First-principles data

Calculations on the substitution equilibrium [TiO(OH)4]²⁻ + C6H8O7 ⇄ [Ti(C6H5O7)(OH)3]²⁻ + 2 H2O in aqueous medium (ligand, in any protonation state: citrate) with LC-ωPBE-D3(BJ)/SMD//B3LYP-D4 with no outer waters (remark: not checked against measurements, and ωB97M-V/SMD's mean absolute error on binding constants is 8.1 log units) yield a log10 of the equilibrium constant at 25 °C of 31.2.

With PBE0-D3(BJ)/SMD//B3LYP-D4 with 12 explicit outer waters, we obtain for the substitution step from [Ge(OH)4] + C4H6O6 to [Ge(C4H4O6)(OH)2(H2O)] + H2O in water (ligand, in any protonation state: L-tartrate) (remark: not checked against measurements, and ωB97M-V/SMD's mean absolute error on binding constants is 1.8 log units) a log10 of the equilibrium constant at 25 °C of 3.3.

With ωB97M-V/SMD//B3LYP-D4 with no outer waters, we obtain for the solution-phase equilibrium C6H6O2 + [Hf(OH)2(H2O)6]²⁺ ⇌ [Hf(C6H5O2)(OH)(H2O)5]²⁺ + 2 H2O (solvent: water) (ligand, in any protonation state: catecholate) (remark: not checked against measurements, and ωB97M-V/SMD's mean absolute error on binding constants is 8.1 log units) a log10 of the equilibrium constant at 25 °C of 3.1 and a standard Gibbs energy of reaction at 25 °C of -18.0 kJ/mol.

With ωB97M-V/SMD//B3LYP-D4 with 12 explicit outer waters, we obtain for the reaction of [TiO(OH)4]²⁻ with HF in water to give [TiOF(OH)3]²⁻ and H2O (remark: not checked against measurements, and ωB97M-V/SMD's mean absolute error on binding constants is 1.8 log units) a log10 of the equilibrium constant at 25 °C of 8.8 and a standard Gibbs energy of reaction at 25 °C of -50.3 kJ/mol.

With PBE0-D3(BJ)/SMD//B3LYP-D4 with 12 explicit outer waters, we obtain for the aqueous-phase association [Zr(C2H4NO2)(OH)3(H2O)] + C2H5NO2 ⇌ [Zr(C2H4NO2)2(OH)2(H2O)2] (ligand, in any protonation state: glycinate) (remark: not checked against measurements, and ωB97M-V/SMD's mean absolute error on binding constants is 1.8 log units) a log10 of the equilibrium constant at 25 °C of 1.8.

Calculations on the reaction of [Sn(OH)6]²⁻ with Cl⁻ and H⁺ in water to give [SnCl(OH)5]²⁻ and H2O with PBE0-D3(BJ)/SMD//B3LYP-D4 with no outer waters and a literature proton hydration energy (remark: not checked against measurements, and ωB97M-V/SMD's mean absolute error on binding constants is 8.1 log units) yield a log10 of the equilibrium constant at 25 °C of 16.4.

Calculations on the aqueous equilibrium [VO2(OH)2]⁻ + C2H4O2 ⇌ [VO2(C2H3O2)(OH)]⁻ + H2O (ligand, in any protonation state: acetate) with ωB97M-V/C-PCM//B3LYP-D4 with no outer waters (remark: not checked against measurements, and ωB97M-V/SMD's mean absolute error on binding constants is 8.1 log units) yield a log10 of the equilibrium constant at 25 °C of 0.6.

With DLPNO-CCSD(T)/CBS//B3LYP-D4 plus ωB97M-V/SMD solvation with no outer waters, we obtain for the reaction [MoO2F3(H2O)]⁻ + HF ⇌ [MoOF4(OH)]⁻ + H2O in aqueous solution (remark: not checked against measurements, and ωB97M-V/SMD's mean absolute error on binding constants is 8.1 log units) a log10 of the equilibrium constant at 25 °C of -7.8.

Calculations on the complex formation equilibrium C2H5NO2 + [TiO(H2O)5]²⁺ ⇌ [TiO(C2H5NO2)(H2O)4]²⁺ + H2O in aqueous medium (ligand, in any protonation state: glycinate) with LC-ωPBE-D3(BJ)/SMD//B3LYP-D4 with no outer waters (remark: not checked against measurements, and ωB97M-V/SMD's mean absolute error on binding constants is 8.1 log units) yield a log10 of the equilibrium constant at 25 °C of 4.5.

Calculations on the aqueous equilibrium [Hf(OH)4(H2O)2] + C10H16N2O8 ⇌ [Hf(C10H12N2O8)(H2O)2] + 4 H2O (ligand, in any protonation state: ethylenediaminetetraacetate) with LC-ωPBE-D3(BJ)/SMD//B3LYP-D4 with no outer waters (remark: not checked against measurements, and ωB97M-V/SMD's mean absolute error on binding constants is 8.1 log units) yield a log10 of the equilibrium constant at 25 °C of 38.1.

With LC-ωPBE-D3(BJ)/SMD//B3LYP-D4 with no outer waters, we obtain for the reaction [MoOF3(OH)(H2O)]⁻ + HF ⇌ [MoOF4(H2O)]⁻ + H2O in aqueous solution (remark: not checked against measurements, and ωB97M-V/SMD's mean absolute error on binding constants is 8.1 log units) a log10 of the equilibrium constant at 25 °C of 7.2.

Calculations on the aqueous-phase association [Ge(OH)4] + C3H4O4 ⇌ [Ge(C3H3O4)(OH)3(H2O)] (ligand, in any protonation state: malonate) with ωB97M-V/SMD//B3LYP-D4 with 12 explicit outer waters (remark: not checked against measurements, and ωB97M-V/SMD's mean absolute error on binding constants is 1.8 log units) yield a log10 of the equilibrium constant at 25 °C of -0.7 and a standard Gibbs energy of reaction at 25 °C of 4.0 kJ/mol.